Simulation summary

We ran ωB97X-D3(BJ) on gaseous TiH2⁺ (quartet, rearranged, cation of: titanium dihydride) and found that its shortest Ti–H distance is 2.123 angstrom and its H–Ti–H interatomic angle is 21 degrees.
When gaseous TiH2F2⁺ (doublet, rearranged, cation of: difluorodihydridotitanium) is calculated with ωB97X-D3(BJ), the shortest Ti–H distance is 2.092 angstrom and the shortest Ti–F distance is 1.726 angstrom.